Compound; Symmetry; System; Method; Remark; Result
tetragonal PdCo2Fe3 (110); P4/mmm; 5.8 Å film; DFT-HSE06; -; calculated Eg 0.00 eV
LaCu2P2; P-3m1; (11-20) surface, 7.9 Å film; DFT-PBEsol; -; workfunction 3.96 eV
rhombohedral VTi2ScO6; R3; -; DFT-r2SCAN; -; largest atomic spin magnetic moment 2.099 Bohr magnetons
monoclinic Pd7NiPt2La2; C2/m; -; r2SCAN+rVV10; -; "density of states N(E) averaged over approximately EF ± 0.4 eV 0.742 states/eV per atom; excess enthalpy over a mechanical mixture of Cmmm LaPtPd4 and Cmmm LaPtNi4 5.090 meV atom⁻¹"
rhombohedral HfSeH2; R3m; -; r2SCAN+D3(BJ); -; "calculated largest gap near EF 0.839 eV; calculated ε(lowest unoccupied) − ε(highest occupied) 0.839 eV"
orthorhombic NiCo3 (100); Pmmn; 7.9 Å film; DFT-r2SCAN; -; "density of states N(E) averaged over approximately EF ± 0.2 eV 0.797 states/eV per atom; spin polarisation near the Fermi level -67.63 %; largest atomic spin magnetic moment 1.923 Bohr magnetons"
tetragonal Pd3Rh (100); I4/mmm; 5.8 Å film; HSE12s; -; calculated Eg 0.00 eV
trigonal Ga3ZnY2 (11-20); P3m1; 8.7 Å film; DFT-HSE06; doubtful: it includes the strain energy of another functional's geometry; surface energy 1.25 J m⁻²
tetragonal Y3PSb2; I4/mmm; -; PET-OMAD-S (machine-learned potential); -; cell volume per atom 26.4 Å^3/atom
monoclinic Ag2Pt4SeS5; Cm; -; DFT-r2SCAN; -; "harmonic average of the effective mass of holes over crystal directions 0.673 m_e; isotropic shear modulus μ (Hill approximation) 23.29 GPa; aggregate Young's modulus Y (VRH) 62.73 GPa; excess enthalpy over a mechanical mixture of P-3m1 Pt2AgSe3 and P-3m1 Pt2AgS3 3.270 meV atom⁻¹; isotropic Poisson ratio (VRH) 0.347; speed of sound (longitudinal, polycrystalline) 3.332 km/s"
rock-salt indium(II) selenide; -; -; DFT-r2SCAN; -; "density of states N(E) averaged over approximately EF ± 0.2 eV 0.486 states/eV per atom; mean Fermi speed 8.423 10⁵ m/s"
tetragonal Co3FeSc4; I4/mmm; -; PET-OMat-S (machine-learned potential); -; bulk modulus B 112 GPa
YScInN3; Pmmn; (010) surface, 11.8 Å film; HISS; -; E_vac − E_CBM 1.79 eV
orthorhombic Ir2La5Sb; Fmmm; lead substituting for antimony, 1 in 4; rev-vdW-DF2; -; density of states N(E) averaged over approximately EF ± 0.4 eV 0.883 states/eV per atom
tetragonal Al5W2Ti; P4/mmm; -; N12; -; density of states N(E) averaged over approximately EF ± 0.4 eV 0.636 states/eV per atom
tetragonal FeMnSi4; P4/mmm; -; DFT-PBEsol; -; "density of states N(E) averaged over approximately EF ± 0.4 eV 0.543 states/eV per atom; spin polarisation near the Fermi level -6.50 %; largest atomic spin magnetic moment 0.214 Bohr magnetons"
monoclinic GaSc8B18; C2/c; middle pair; PET-OMAD-S (machine-learned potential); -; defect pairing energy (negative when pairing is favourable) 0.069 eV
CaAg2ZnF8; C2/m; (010) surface, 10.3 Å film; DFT-HSE06; -; workfunction 7.68 eV
tetragonal AgAuTa (110); P4/nmm; 4.0 Å film; DFT-r2SCAN; -; workfunction 4.35 eV
Cd2SnSiAs4; I-4; Ta substituting for Sn, 1 in 4; DFT-HSE06; -; "calculated ε(lowest unoccupied) − ε(highest occupied) 0.606 eV; total magnetization of the cell 1 Bohr magnetons; largest atomic spin magnetic moment 0.649 Bohr magnetons"
trigonal Nb2CSTe; P3m1; freestanding sheet, 1 layer; rVV10; -; formation enthalpy -0.67 eV/atom
monoclinic Ir5Mo (010); C2/m; 3.8 Å film; DFT-HSE06; doubtful: it includes the strain energy of another functional's geometry; surface energy 3.39 J m⁻²
Sr2SbBr; I41/amd; -; SOGGA; -; calculated Eg 0.66 eV
AlB2-type titanium diboride; P6/mmm; aluminum substituting for titanium, 1 in 8; MS0; -; density of states N(E) averaged over approximately EF ± 0.4 eV 0.128 states/eV per atom